First-principles data

We ran DFT-HSE06 on Li$_7$NbO$_6$ (space group R3, No. 146) and found that its calculated band gap E$_g$ is 5.36 eV. We ran DFT-r2SCAN on CaIr2GaSi (space group I4mm) and found that its calculated band gap E$_g$ is 0.00 eV. When Bi$_2$InTaO$_7$ (space group Imma, No. 74) is calculated with DFT-r2SCAN, the calculated band gap E$_g$ is 2.53 eV. As measured, Bi2InTaO7 (Fd-3m) has a band gap of 2.81 eV. We ran r2SCANh on DyAsO4 (space group I41/amd) (remark: 4f levels left out) and found that its calculated band gap E$_g$ is 5.91 eV. When orthorhombic calcium hafnate is calculated with G0W0 with spin-orbit coupling, the calculated band gap E$_g$ is 6.82 eV. We ran DFT-r2SCAN on Hf$_2$PtN (space group Cmcm, No. 63) and found that its calculated band gap E$_g$ is 0.00 eV. We ran DFT-HSE06 on AgIn$_2$PS$_2$ (space group I-4m2, No. 119) and found that its calculated band gap E$_g$ is 1.19 eV. When Ga$_3$AlN$_4$ (space group Pm, No. 6) is calculated with DD-r2SCANH with spin-orbit coupling, the calculated band gap E$_g$ is 4.33 eV. Experiment gives Al0.25Ga0.75N (alloy, amorphous) an optical gap of 4.1 eV (film, from transmission cutoff near 300 nm, UV-visible transmission).